Calculated properties

α-quartz silicon(IV) oxide, magnesium–carbon defect pair (Mg_Si–C_Si), charge -1, spin 1/2, about C1 symmetry, nucleus: O with 2 Si at 1.61 to 1.62 Å, 2.52 Å from the atom with the most spin by HSE06 hybrid DFT => smallest-magnitude principal value of the ¹⁷O hyperfine tensor -8.49 MHz, oxygen-17 hyperfine interaction tensor eigenvalue with the middle absolute value -8.67 MHz, largest-magnitude principal value of the ¹⁷O hyperfine tensor -33.2 MHz, core-polarization contribution to the ¹⁷O isotropic hyperfine coupling constant 6.29 MHz